Calculations on a Bi2TiO5(100) slab (Cmc21, #36) (terminated by O over Bi, O and TiO) with r²SCAN yield an outer atoms move out from slab middle (O) of -0.19 Å.

Calculations on the (100) surface of CaMnO3 (Pnma) (ending in 2 O over Ca) with r2SCAN+U yield an outer atoms move out from slab middle (O) of -0.14 Å.

Calculations on the (112) surface of YNiAl4 (Cmcm) (ending in Al over Ni) with r²SCAN yield an outer atoms move out from slab middle (Al) of -0.05 Å.

With r2SCAN+U+rVV10, we obtain for a MnMo2F12(001) slab (P-1, #2) (terminated by F over F and F) an outer atoms move out from slab middle (F) of 0.01 Å.

Calculations on an Y3RuPd2(101) slab (P4/mmm, #123) (terminated by YPd over YRu) with r²SCAN yield an outer atoms move out from slab middle (Pd) of -0.22 Å and an outer atoms move out from slab middle (Y) of -0.12 Å.

Calculations on the (10-10) surface of La3AuSiS7 (P63) (ending in half a plane of Au over S) with r²SCAN yield an outer atoms move out from slab middle (Au) of -0.35 Å.

With r²SCAN, we obtain for a La3Nb2N5Se2(110) slab (I4/mmm, #139) (terminated by a half layer of N over La3Nb2NSe2) an outer atoms move out from slab middle (N) of -0.53 Å.

With r2SCAN+rVV10, we obtain for a HfGe2F8(201) slab (C2/m, #12) (terminated by Ge over 2 F and F) an outer atoms move out from slab middle (Ge) of -0.18 Å.

With r²SCAN, we obtain for the (010) surface of AgAuP3 (C2/m) (ending in half a plane of Ag over 2 P) an outer atoms move out from slab middle (Ag) of -0.61 Å.

With r²SCAN, we obtain for the (100) surface of BGO (Bi4Ge3O12) (terminated by a half layer of Bi over O (out of GeO4), a half layer of O, a half layer of Ge, 2 O, a half layer of O, 2 Bi, GeO3 (out of GeO4), a half layer of Bi and 2 O) an outer atoms move out from slab middle (Bi) of -0.31 Å.

With r²SCAN, we obtain for a WFeB(210) slab (Pnma, #62) (terminated by B over W) an outer atoms move out from slab middle (B) of -0.07 Å.

With r²SCAN, we obtain for the (010) surface of B33 ZrNi (Cmcm) (ending in Zr over Ni) an outer atoms move out from slab middle (Zr) of -0.05 Å.

Calculations on a Zr6ON(10-11) slab (R-3, #148) (terminated by a half layer of O over Zr) with r²SCAN yield an outer atoms move out from slab middle (O) of -0.23 Å.

Calculations on an Ir6Sn5B2(10-10) slab (P-62m, #189) (terminated by Sn over Sn and 2 Ir) with r²SCAN yield an outer atoms move out from slab middle (Sn) of 0.26 Å.

With r²SCAN, we obtain for an Ir3Si2(01-11) slab (P-3m1, #164) (terminated by Si over 3 Ir) an outer atoms move out from slab middle (Si) of -0.20 Å.

Calculations on the (1-11) surface of C18H20Cu2I2N2O4S2 (P-1) (ending in half a plane of H2I2 over H) with r2SCAN+rVV10 yield an outer atoms move out from slab middle (H) of 0.07 Å and an outer atoms move out from slab middle (I) of -0.13 Å.

Calculations on a wurtzite-stannite Cu2HgSiS4(110) slab (terminated by HgS over CuS) with r²SCAN yield an outer atoms move out from slab middle (S) of 0.06 Å and an outer atoms move out from slab middle (Hg) of -0.48 Å.

With r²SCAN, we obtain for a HoPt2Si(101) slab (Pnma, #62) (terminated by Ho over Ho and Pt2Si) an outer atoms move out from slab middle (Ho) of -0.15 Å.

With r²SCAN, we obtain for a HfNi3(10-11) slab (R-3m, #166) (terminated by a half layer of Ni over 2 Ni and Ni) an outer atoms move out from slab middle (Ni) of -0.18 Å.

Calculations on a Sr3Fe2O7(103) slab (I4/mmm, #139) (terminated by a half layer of FeO over a half layer of Sr, O, a half layer of FeO and O) with r²SCAN yield an outer atoms move out from slab middle (Fe) of -0.14 Å and an outer atoms move out from slab middle (O) of 0.25 Å.

Calculations on a Ba2Sb2O2Se3(20-1) slab (C2/m, #12) (terminated by Se over Sb) with r2SCAN+rVV10 yield an outer atoms move out from slab middle (Se) of -0.07 Å.

Calculations on the (100) surface of La3Ni3Zn (Cmcm) (ending in La3Ni3Zn over La3Ni3Zn) with r²SCAN yield an outer atoms move out from slab middle (La) of 0.16 Å, an outer atoms move out from slab middle (Ni) of -0.34 Å and an outer atoms move out from slab middle (Zn) of -0.12 Å.

Calculations on a BaCF(111) slab (C2/m, #12) (terminated by F over Ba) with r²SCAN yield an outer atoms move out from slab middle (F) of -0.18 Å.

Calculations on a CsCeSiS4(010) slab (Pnma, #62) (terminated by a half layer of S over CsCeSiS2) with r2SCAN+rVV10 yield an outer atoms move out from slab middle (S) of -0.11 Å.

Calculations on the (001) surface of MgCuP (Pnma) (ending in Mg over P) with r²SCAN yield an outer atoms move out from slab middle (Mg) of -0.15 Å.

Calculations on a Sc(NH3)Br3(010) slab (P-1, #2) (terminated by Br over Br and H) with r2SCAN+rVV10 yield an outer atoms move out from slab middle (Br) of 0.73 Å.

Calculations on a Cu2CdGeS4(110) slab (I-42m, #121) (terminated by a half layer of Cu over S) with r²SCAN yield an outer atoms move out from slab middle (Cu) of -0.66 Å.

Calculations on a BaCuSi2P3(10-2) slab (P21/m, #11) (terminated by BaCu over Si2P) with r²SCAN yield an outer atoms move out from slab middle (Ba) of -0.10 Å and an outer atoms move out from slab middle (Cu) of -0.03 Å.

Calculations on the (100) surface of ScPd (Pm-3m) (ending in half a plane of Pd over Sc) with r²SCAN yield an outer atoms move out from slab middle (Pd) of -0.29 Å.

With r²SCAN, we obtain for a HfPtAl(10-10) slab (P-62m, #189) (terminated by Hf over Pt) an outer atoms move out from slab middle (Hf) of -0.25 Å.

With r2SCAN+rVV10, we obtain for the (010) surface of Ag2HgGeTe3S (Cm) (ending in Te over Ag) an outer atoms move out from slab middle (Te) of 0.14 Å.

With r2SCAN+rVV10, we obtain for a Sn2WO5(110) slab (P21/c, #14) (terminated by SnO over O, a half layer of Sn2O2 and SnWO) an outer atoms move out from slab middle (O) of -0.10 Å and an outer atoms move out from slab middle (Sn) of -0.12 Å.